When PdPo (P6_3/mmc, no. 194) is calculated with r2SCAN meta-GGA, the photon-energy span of the hyperbolic band is 0.00 eV, the CIELAB chroma is 5, the L* is 87, the a* (CIE 1976 L*a*b*) is -1, the b* color value (+ yellow, − blue) is 5 and the minimum plasma frequency over polarization directions is 5.93 eV.
When MgAuIn (P4_2/mmc, no. 131) is calculated with r2SCAN meta-GGA, the heat of formation is -0.43 eV per atom.